DFT results

According to r²SCAN+rVV10, Ag₂HfWO₆ (#146) (remark: doubtful: it includes the strain energy of another functional's geometry) has a ΔEf of -2.13 eV per atom.
At the optB88-vdW level, PtPd2In (P4/mmm) shows a ΔEf of -0.38 eV per atom.
At the PBEsol+D3(BJ) level, CsHg₂AlTe₄ (#23) (remark: doubtful: it relaxed to a cell whose proportions differ from the given one's by over 8%) shows a ΔEf of -0.39 eV per atom.
At the GGA-PBEsol level, TaWIrRh₅ (#38) shows a ΔEf of -0.48 eV per atom.
At the GGA-PBEsol level, Hf₄AuHgC₂ (#187) shows a ΔEf of -0.74 eV per atom.
At the rSCAN level, CaTlO6I (P312) shows a ΔEf of -1.28 eV per atom.
According to HSE, rhombohedral LaAlO₃ has a ΔEf of -3.50 eV per atom. When it is measured, the formation enthalpy is -1801.6 kJ/mol (perovskite, 298 K).
At the HSE level, CsNbCl6 (F-43m) shows a ΔEf of -1.64 eV per atom.
According to GGA-PBEsol, PbSnHgSe₃ (#11) has a ΔEf of -0.32 eV per atom.
According to r²SCAN, ordered HfV₃Si₀.₅Ge₁.₅ (#5) has a ΔEf of -0.33 eV per atom.
According to r²SCAN, FeZnPb₂O₆ (#146) has a ΔEf of -1.24 eV per atom.
According to rev-vdW-DF2, La₂S₂Se (#166) has a ΔEf of -2.12 eV per atom.
According to GGA-PBEsol, SrYAuS3 (C2/m) has a ΔEf of -1.58 eV per atom.
At the HSE level, Ta4TiV3Fe4 (P2/m) shows a ΔEf of 0.22 eV per atom.
According to r²SCAN, Sc₆TeS₄ (#12) has a ΔEf of -1.77 eV per atom.
At the r²SCAN level, Ir₂Co₂PtAl₅ (#12) (remark: doubtful: it includes the strain energy of another functional's geometry) shows a ΔEf of -0.83 eV per atom.
According to GGA-PBEsol, RuIrCo (#156) has a ΔEf of 0.03 eV per atom.
At the PET-OMAD-S (machine-learned potential) level, HgS (#152) (remark: doubtful: it includes the strain energy of another functional's geometry) shows a ΔEf of -0.07 eV per atom. Experiment gives HgS (P3121) a formation enthalpy of -58.2 kJ/mol (α (cinnabar), 298 K).
According to HSE, ScCoGeC (#26) has a ΔEf of 0.11 eV per atom.
According to r²SCAN, MnCu₂Zn (#123) (remark: doubtful: it includes the strain energy of another functional's geometry) has a ΔEf of -0.04 eV per atom.
According to SevenNet-l3i5 (machine-learned potential), Ru₂RhNi₂Co₅ (#166) has a ΔEf of 0.13 eV per atom.
According to HSE, Pd₅NiGe₄ (#6) has a ΔEf of -0.54 eV per atom.
According to r²SCAN+rVV10, Bi3SbS3Te3 (Pm) has a ΔEf of -0.33 eV per atom.
According to rev-vdW-DF2, Te₂Se (#186) (started as Cmc21) has a ΔEf of 0.02 eV per atom.
At the GGA-PBEsol level, LiBi (#166) shows a ΔEf of -0.36 eV per atom.
At the optPBE-vdW level, LaAu₂ScO₄ (#12) shows a ΔEf of -2.36 eV per atom.
At the RPA@r²SCAN level, SnB₂O₃F₂ (#157) shows a ΔEf of -2.51 eV per atom.
According to SevenNet-l3i5 (machine-learned potential), TaVMn (#74) has a ΔEf of -0.29 eV per atom.
At the r²SCAN+rVV10 level, TaPt₆Sn (#123) (remark: doubtful: it includes the strain energy of another functional's geometry) shows a ΔEf of -0.57 eV per atom.
According to GGA-PBEsol, Al₆MoO₁₂ (#148) has a ΔEf of -2.73 eV per atom.
According to GGA-PBEsol, Pb₂SnZnSe₄ (#6) has a ΔEf of -0.37 eV per atom.
At the DFT-LDA level, hexagonal LiO (P63/mmc) (started as P63/mmc) shows a ΔEf of -1.64 eV per atom. As measured, LiO (P63/mmc) has a formation enthalpy of -636 kJ/mol for Li2O2, or -1.65 eV/atom (298 K).